Within r²SCAN+U, monoclinic Ba2CuTi2F14 (space group No. 15) is found to have a mean atoms-in-molecules (AIM) charge on Ba of 1.78 e, a mean atoms-in-molecules (AIM) charge on Cu of 1.44 e, a mean atoms-in-molecules (AIM) charge on Ti of 2.57 e and a mean atoms-in-molecules (AIM) charge on F of -0.72 e.

trigonal Ba3Cu2Zn2As4 (space group No. 164) was studied in r²SCAN+rVV10, where its mean Ba Bader volume equals 26.5 Å3, its mean Cu Bader volume equals 18.0 Å3, its mean Zn Bader volume equals 16.3 Å3 and its mean As Bader volume equals 29.8 Å3.

Within r2SCAN, Ta2FePt (space group P4/mmm) is found to have a volume per atom of 15.3 Å³ per atom.

orthorhombic La12MgSi5 (space group No. 71) was studied in r2SCAN, where its mean La Bader volume equals 30.8 Å3, its mean Mg Bader volume equals 39.7 Å3 and its mean Si Bader volume equals 30.4 Å3.

Within r2SCAN, monoclinic Ba4PdIn (space group No. 15) is found to have a mean atoms-in-molecules (AIM) charge on Ba of 0.90 e, a mean atoms-in-molecules (AIM) charge on Pd of -1.51 e and a mean atoms-in-molecules (AIM) charge on In of -2.11 e.

Within r2SCAN, cubic Lu4Ir7Ge6 (space group No. 229) is found to have a mean atoms-in-molecules (AIM) charge on Lu of 1.77 e, a mean atoms-in-molecules (AIM) charge on Ir of -1.00 e and a mean atoms-in-molecules (AIM) charge on Ge of -0.01 e.

Within r²SCAN+U, orthorhombic Ni3OF5 (space group No. 38) is found to have a Ni 3d orbital occupancy per atom of 8.1, a centroid of the occupied Ni 3d PDOS (E_VBM = 0) of -2.51 eV, an O 2p orbital occupancy per atom of 4.8, a centroid of the occupied O 2p PDOS (E_VBM = 0) of -3.12 eV, a F 2p orbital occupancy per atom of 5.7 and a centroid of the occupied F 2p PDOS (E_VBM = 0) of -3.86 eV.

Within r²SCAN+U, monoclinic NaCu2MnCl6 (space group No. 15) is found to have a V_zz at the Na nucleus of 0.27 ×10²¹ V/m², an EFG asymmetry (Na) of 0.78, an unsigned quadrupole coupling constant (QCC) of Na of 0.670 MHz, a highest nuclear quadrupole resonance frequency of sodium of 0.368 MHz, a V_zz at the Cu nucleus of 4.80 ×10²¹ V/m² and an EFG asymmetry (Cu) of 1.

orthorhombic Na2UO4 (space group No. 56) was studied in r²SCAN shifted to the HSE06 gap, where its n_a(589 nm) equals 1.91, its real part of the refractive index for E ∥ b at 589 nm equals 1.90 and its n (E ∥ c, λ = 589 nm) equals 1.91.

Within r²SCAN+rVV10, C9H15ClN2O3 (space group P21) is found to have an electron m* (∥ b) of 1.5 m_e and a m_e* along a of 8.1 m_e.

Within r2SCAN, orthorhombic WCr2B4 (space group No. 71) is found to have a R at λ = 450 nm of 48 %, a R at λ = 550 nm of 56 %, a R at λ = 633 nm of 59 % and a R at λ = 650 nm of 60 %.

Within r²SCAN+rVV10, orthorhombic RbPuTeCl2 (space group No. 63) is found to have a volume per atom of 34.3 Å³ per atom.

cubic Li3Bi was studied in r2SCAN, where its energy separation ΔE to the next valence band equals 0.00 eV.

Pd2IrS2 (space group Ibam) was studied in r2SCAN, where its mean Ir Bader volume equals 15.6 Å3, its mean Pd Bader volume equals 15.8 Å3 and its mean S Bader volume equals 15.6 Å3.

Within r2SCAN, cubic Co2ZrIn (space group No. 225) is found to have a N(E_F) of 0.28 per eV per atom.

Within r²SCAN+rVV10, Rb3Dy3ZrS8 (space group R-3m) is found to have an electron effective mass of 0.74 m_e.

orthorhombic Rb2Na2SiO4 (space group No. 61) was studied in r2SCAN, where its energy separation ΔE to the next valence band equals 0.00 eV.

monoclinic La2Cr2Si2N (space group No. 12) was studied in r2SCAN, where its bulk modulus B_0 equals 95 GPa.

monoclinic CuAu2F8 (space group No. 14) was studied in r²SCAN shifted to the HSE06 gap, where its n_∞ equals 1.73, its optical permittivity ε_opt equals 2.99, its index of refraction at 589 nm equals 1.76, its long-wavelength birefringence equals 0.278, its Δn at 589 nm equals 0.308 and its constringence equals 28.

Within r2SCAN, tetragonal Y4ZrIn5 (space group No. 123) is found to have a V_zz at the Zr nucleus of 4.44 ×10²¹ V/m², an EFG asymmetry (Zr) of 0.00, an unsigned quadrupole coupling constant (QCC) of Zr of 18.9 MHz and a highest nuclear quadrupole resonance frequency of zirconium of 5.67 MHz.

Within r2SCAN, monoclinic Y6PtS5 (space group No. 12) is found to have a (ρλ)_max (worst transport axis) of 54.5 ×10⁻¹⁶ Ω m².

monoclinic Tl2LaPmS4 (space group No. 10) was studied in r²SCAN+rVV10, where its nearest-neighbour Pm–S distance equals 2.83 Å, its nearest-neighbour La–S distance equals 2.88 Å and its nearest-neighbour Tl–S distance equals 3.22 Å.

monoclinic RbNaTlSe2 (space group No. 12) was studied in r²SCAN+rVV10, where its volume per atom equals 33.9 Å³ per atom.

Within HSE06, cubic Sr(NO3)2 (space group No. 205) is found to have a computed direct band gap of 5.88 eV and a computed energy gap including spin-orbit interaction of 5.87 eV.

K2Sc2SnS6 (space group C2/m) was studied in r²SCAN+rVV10, where its volume per atom equals 24.6 Å³ per atom.

monoclinic RaYF5 (space group No. 15) was studied in HSE06, where its computed direct band gap equals 9.14 eV, its computed energy gap including spin-orbit interaction equals 9.04 eV and its computed lowest direct energy gap with spin–orbit effects equals 9.06 eV.

Sr4F9 (space group I4/mmm) was studied in r2SCAN, where its mean Sr Bader volume equals 16.0 Å3 and its mean F Bader volume equals 14.6 Å3.

rhombohedral Ca3Au2Ga7 (space group No. 166) was studied in r2SCAN, where its computed energy gap including spin-orbit interaction equals 0.00 eV.

monoclinic Sc6GeSe2S3 (space group No. 12) was studied in r2SCAN, where its free-carrier plasma energy without interband screening equals 3.94 eV, its lowest principal unscreened plasma frequency equals 3.77 eV, its lowest plasmon energy equals 18.74 eV, its percentage of solar radiation absorbed by an opaque slab equals 51 %, its visible light transmittance of a 10 nm film equals 50 % and its hyperbolic bandwidth equals 0.00 eV.

SrPu2S4 (space group Cmcm) was studied in r²SCAN+rVV10, where its mean Sr Bader volume equals 19.1 Å3, its mean Pu Bader volume equals 20.4 Å3 and its mean S Bader volume equals 30.0 Å3.

Within r²SCAN+rVV10, CaY4Bi5 (space group Immm) is found to have a volume per atom of 31.6 Å³ per atom.

monoclinic Ca2Ta2VO8 (space group No. 15) was studied in r²SCAN+U, where its stiffness coefficient c44 equals 66.6 GPa, its stiffness coefficient c55 equals 55.4 GPa, its stiffness coefficient c66 equals 41.3 GPa, its stiffness coefficient c15 equals 19.5 GPa, its stiffness coefficient c25 equals -7.7 GPa and its stiffness coefficient c35 equals 28.7 GPa.